Calculations on a surface Zr atom (bonded to 6 O, and to O of the adsorbate; 1.5 Å below the adsorbate-free surface's top heavy atom) beside the adsorbed product of the step (O)2Zr(C5H5)(NMe2)* + H2O → (O)2Zr(C5H5)(OH)* + HNMe2 (earlier: ZrCp(NMe2)3 binds at O-H and loses NMe2 as HNMe2, then the grafted group loses NMe2 as HNMe2 to another O-H) on hydroxylated monoclinic ZrO2(-111), with 4.5 bridging OH per nm² (coverage 0.75 per nm²) with HSE06 ΔSCF on r²SCAN+rVV10 geometries (remark: its lab check passed, but had no case like this; its calibration, in a metal, may not carry over; the product may have lower forms; less sure for a transition metal in a compound) yield a Zr 3d5/2 binding energy (referenced to the vacuum level of the adsorbate-free surface, calibrated to one measured line) of 186.18 eV. Calculations on H adsorbed on free-standing single-layer 2H-MoSe2 with rev-vdW-DF2 (remark: the same atoms are lower as another defect; not checked against measurements) yield a binding energy of the free neutral atom to the sheet (positive if bound) of 0.67 eV. With r²SCAN+rVV10, we obtain for HfCp(NMe2)3 adsorbed on Si(100)-(2×1), with one F on each dimer atom (coverage 0.85 per nm², reacted: split into HfC9H17N2F (with F from the surface, unbound) and C2H6N (on Si), 1 Hf-N bond opened) (remark: not checked against measurements; other products may be lower) an energy of reactive adsorption from the gas phase, negative for exothermic adsorption of -1.81 eV. Calculations on the gas-phase reaction BH(CO)⁻ → B(CO) + H⁻ with ωB97M-V//ωB97X-D3(BJ) (remark: not checked against measurements) yield a fragmentation energy at 0 K of 4.82 eV. With rev-vdW-DF2, we obtain for RhH(ad) + H(ad) → Rh(ad) + H2(ad) on Rh(111) a transition-state Rh–H bond length for the bond being broken of 2.91 Å, a length of the forming H-H bond at the TS of 1.09 Å, a magnitude of the imaginary vibrational wavenumber at the saddle point, slab kept rigid of 551 cm⁻¹, a transition-state net Bader charge of the adsorbate of 0.00 e and a ΔE_ZPE‡ for the forward reaction of -0.05 eV. Calculations on gaseous BF3(PMe3) (name: trifluoro(trimethylphosphine)boron) with ωB97X-D3(BJ) yield a B partial atomic charge (Hirshfeld) of 0.16 e, a Hirshfeld partial charge on each fluorine atom of -0.22 e and a Hirshfeld charge on the trimethylphosphine ligand of 0.50 e. Calculations on a single Co adatom on Co(0001) at +1.5% biaxial strain with RPBE yield a d_min(adatom–Co) at the saddle point of the lowest-energy hopping path of 2.23 Å, a transition-state height above the clean surface's topmost atom, for the lowest-barrier hop of 1.73 Å, a Bader partial charge at the lowest-barrier hop's transition state of 0.04 e and an abs(μ_spin) on the adatom (Hirshfeld, easiest-hop saddle) of 2.18 μ_B. With RPBE ΔSCF on r²SCAN+rVV10 geometries, we obtain for a C atom (bonded to H, O and C, and to Ru of the surface) of intact adsorbed butanal on Ru(0001)-(2×2) with 0.25 ML of O in hcp sites (coverage 0.99 × 10¹⁴ cm⁻²) (remark: its lab check passed, but had no case like this) an E_B(C 1s) (E_F = 0, calibrated to one experimental line) of 284.57 eV.